[rev-vdW-DF2] bare Au(111) surface, ordered monolayer of the phosphonic acid C10H6F17O3P (R-PO(OH)2 → RPO3* + H2, R = 1H,1H,2H,2H-perfluorodecyl), surface density 2.29 molecules per nm², 1 in each cell (remark: this kind of calculation missed its lab check; such tilts were far too large; without the herringbone reconstruction): tail-group tilt (from surface normal) = 55 °
[rev-vdW-DF2] bare tetragonal SrTiO3(001), SrO-ended, ordered monolayer of the alcohol C4H10O (R-OH → RO* + H*, R = butyl, H* on a surface anion), 3.3 molecules per nm², 1 per cell (remark: this kind of calculation missed its lab check; such tilts were far too large): tail-group tilt (from surface normal) = 83 °
[rev-vdW-DF2] bare TiO2(110) in the rutile structure, ordered monolayer of the thiol C12H23F3S (R-SH → RS* + H*, R = 12,12,12-trifluorododecyl, H* on a surface anion), surface density 2.61 molecules per nm², 1 in each cell (remark: this kind of calculation missed its lab check; sensitive to the slab's thickness; such tilts were far too large): tail-group tilt (from surface normal) = 62 °
[rev-vdW-DF2] bare TiC(100), ordered monolayer of the amine C4H11N (R-NH2 → RNH2*, R = butyl), 5.36 molecules per nm², 1 per cell (remark: this kind of calculation missed its lab check; such tilts were far too large): tail-group tilt (from surface normal) = 23 °
[rev-vdW-DF2] bare GaN(10-10) surface, ordered monolayer of the phosphonic acid C6H6F9O3P (R-PO(OH)2 → RPO3H* + H*, R = 1H,1H,2H,2H-perfluorohexyl, H* on a surface anion), surface density 3.04 molecules per nm², 1 in each cell (remark: this kind of calculation missed its lab check; such tilts were far too large; protons moved, so the layer isn't quite the equation's product): tail-group tilt (from surface normal) = 39 °
[rev-vdW-DF2] bare TiN(100) surface, ordered monolayer of the phosphonic acid C6H2F5O3P (R-PO(OH)2 → RPO3H* + ½ H2, R = pentafluorophenyl), surface density 2.8 molecules per nm², 1 in each cell (remark: this kind of calculation missed its lab check; such tilts were far too large): tail-group tilt (from surface normal) = 41 °
[rev-vdW-DF2] H-saturated diamond(111) with a single H bonded to each surface C atom, ordered monolayer of the alkene C12H7F17 (C-H* + R-CH=CH2 → C-CH2CH2R*, R = 1H,1H,2H,2H-perfluorodecyl), surface density 2.61 molecules per nm², 1 in each cell (remark: this kind of calculation missed its lab check; such tilts were far too large): tail-group tilt (from surface normal) = 46 °
[rev-vdW-DF2] bare Cu(111) surface, ordered monolayer of the carboxylic acid C8H8O2 (R-COOH → RCOO* + ½ H2, R = benzyl), surface density 3.64 molecules per nm², 1 in each cell (remark: this kind of calculation missed its lab check; such tilts were far too large): tail-group tilt (from surface normal) = 57 °